| Crystal | Space group | System | Theory | Remark | Result | measured |
|---|---|---|---|---|---|---|
| Pb₂Si₃C₅ | C2 | (100) facet, 3.7-Å-thick slab | PET-OMat-S (machine-learned potential) | - | surface formation energy 1.2 J/m² | - |
| 1T-hafnium(IV) selenide | - | isolated sheet, 1 monolayer | HSE06@PBE | - | E_vac − E_VBM 5.9 eV | - |
| ordered Sc₀.₈In₀.₂N | I4/m | (001) facet, 6.8-Å-thick slab | DFT-PBE | - | EA 2.7 eV | - |
| SnSi₅ | P3m1 | (112̄0) facet, H-passivated thin film, t = 6.0 Å | DFT-PBE | - | slab thickness between the outermost non-H nuclei 4.302 angstrom; minimum pair distance r_min (H atoms omitted) 2.355 angstrom | - |
| TlBS3 | P21/c | (010) surface, 11.8 Å film | HSE06@PBE | - | calculated VBM–CBM gap 2.9 eV | - |
| Mg2GeHfO6 | R3 | Al substituting for Hf, 1 in 4 | optB86b-vdW | - | M_tot per cell 0.999 Bohr magnetons; maximum site-projected spin moment 0.119 Bohr magnetons | - |
| InGaSb2 | P3m1 | neutral Sb-on-In antisite, 36-atom cell | PBE0 | - | M_tot per cell 2 Bohr magnetons; maximum site-projected spin moment 0.086 Bohr magnetons | - |
| NbSSe | P-3m1 | Fe substituting for Nb, 1 in 8 | rev-vdW-DF2 | doubtful | density of states N(E) averaged over approximately E_F ± 0.4 eV 0.489 states/eV per atom | - |
| ordered AlP₀.₅Sb₀.₅ | R3m | (112̄0) facet, 14.4-Å-thick slab | r2SCAN+D3(BJ) | - | surface formation energy 0.8 J/m² | - |
| ZnSiCS | R3m | isolated sheet, 1 monolayer | PBE+D3(BJ) | - | average nearest-neighbour interatomic distance 1.955 angstrom; thickness t measured between outermost atomic centres 3.170 angstrom; a-axis length 3.458 angstrom | - |
| ordered AlP₀.₅Sb₀.₁₂₅As₀.₃₇₅ | R3m | - | SevenNet-l3i5 (machine-learned potential) | - | G_Hill 32.60 GPa; VRH Young's modulus 84.23 GPa; elastic stiffness constant C11 119.9 GPa; elastic stiffness constant C12 47.91 GPa; elastic stiffness constant C13 38.20 GPa; elastic stiffness constant C33 119.3 GPa | - |
| beta-Ge3N4 | P63/m | (0001) surface, 7.7 Å film | DFT-r2SCAN | - | EA 5.0 eV | - |
| ordered Cs₀.₅K₀.₅HF₂ | I422 | - | PBE+D3 | doubtful | directional harmonic mean hole mass ⟨1/m_h*⟩⁻¹ 3.485 m0 | - |
| ordered Ga₀.₅Al₀.₅P₀.₇₅As₀.₂₅ | Pm | - | DFT-PBEsol | - | a-axis length 6.745 angstrom; b-axis length 3.895 angstrom; c-axis length 12.91 angstrom | - |
| ordered Zr₀.₇₅Hf₀.₂₅Se₂ | Pmm2 | isolated sheet, 1 monolayer | PBE+D3(BJ) | - | energy of cleavage 0.4 J/m² | - |
| MnNiTi₂O₆ | R3 | neutral Ti vacancy defect (Vac_Ti) (3-fold site), supercell size: 40 atoms | DFT-PBE | doubtful | maximum site-projected spin moment 4.059 Bohr magnetons | - |
| aluminium arsenide (AlAs) | - | (110)-oriented film, approximately 8 Å thick, with P on the outermost As sites | DFT-PBEsol | - | E_vac − E_VBM 5.5 eV | - |
| ordered AlAs₀.₈Sb₀.₂ | R3m | (112̄0) facet, 4.1-Å-thick slab | DFT-PBEsol | - | E_vac − E_VBM 5.5 eV | - |
| α-zirconium monosilicide | - | neutral Zr vacancy defect (Vac_Zr), Zr-rich limit, 32-atom supercell | DFT-r2SCAN | - | energy of formation 4.1 eV | - |
| anatase hafnium(IV) oxide | I4₁/amd | (110) facet, 7.0-Å-thick slab | BLYP | - | E_vac − E_VBM 5.5 eV | - |
| tin triphosphide (SnP₃) | R3̄m | (101̄1) facet, 16.3-Å-thick slab | DFT-r2SCAN | - | calculated VBM–CBM gap 0.0 eV | - |
| TiMoSi4 | P2/c | (001) surface, 5.9 Å film | DFT (LDA) | - | density of states N(E) averaged over approximately E_F ± 0.2 eV 0.572 states/eV per atom | - |
| nickel monoaluminide (NiAl) | Pmmn | (001) facet, 10.2-Å-thick slab | PW91 | - | density of states N(E) averaged over approximately E_F ± 0.2 eV 0.583 states/eV per atom | - |
| In | Cmce | (001) surface, 10.1 Å film | MACE-MPA-0 (machine-learned potential) | - | surface formation energy 0.3 J/m² | In (I4/mmm): mean surface energy = 0.63 J/m² (generally measured just below the melting point) |
| ordered W₀.₅Mo₀.₅ | Cmme | (110) facet, 9.0-Å-thick slab | DFT (LDA) | - | work function 4.5 eV | - |
| NiCoAl | F4̄3m | (110) facet, 7.8-Å-thick slab | DFT-PBE | - | net spin moment 0.5 μB per atom | - |
| ordered CoAgSi₀.₅Ge₁.₅ | Pm | - | PET-OMat-S (machine-learned potential) | doubtful: the cell and its end members may not have kept one structure | ΔH_mix relative to CoAgSi₂ (Pmc21) and CoAgGe₂ (Pmc21) -6.906 meV atom⁻¹ | - |
| MnP-type tungsten monophosphide | - | (001) facet, 9.4-Å-thick slab | DFT-PBEsol | - | work function 4.9 eV | - |
| Ni₂GaAs | Pmc2₁ | (010) facet, 5.8-Å-thick slab | DFT-PBE | doubtful | density of states N(E) averaged over approximately E_F ± 0.2 eV 0.616 states/eV per atom | - |
| diantimony tritelluride (Sb₂Te₃) | R3̄m | isolated sheet, thickness of 3 layers | PBEsol+D3 | - | calculated VBM–CBM gap 0.3 eV | bulk Sb2Te3 (tetradymite, R-3m): band gap = 0.3 eV (298 K) |
| Ba₂SrSi₆ | P1̄ | neutral Sr vacancy defect (Vac_Sr), 36-atom supercell, referenced to the pure elements | DFT-PBEsol | - | energy of formation 2.8 eV | - |
| columbium carbide (NbC) | I4/mmm | Mo at the Nb position (Mo_Nb), -0.8% biaxial strain in the (001) plane, 1/16 doping | rev-vdW-DF2 | doubtful: it includes the strain energy of another functional's geometry | substitution energy E_sub 1.2 eV | - |